Simulation summary

With HSE06 ΔSCF on r²SCAN+rVV10 geometries, we obtain for a surface Hf atom (bonded to 4 F and 4 O; 2.2 Å below the adsorbate-free surface's top heavy atom) beside intact adsorbed SiH3(NiPr2) on fluorinated (-111) facet of m-HfO<sub>2</sub> (θ_F = 18.3 nm⁻²) (surface concentration Γ = 0.76 nm⁻²) (remark: its lab check passed, but had no case like this; the surface is metastable, as it has a lower form; a bond of the surface opens; less sure, as electrons probably drifted into a level that the hole pulls down; less sure for a transition metal in a compound) a core-level Hf 4f7/2 binding-energy shift (relative to the substrate's own line) of 1.00 eV.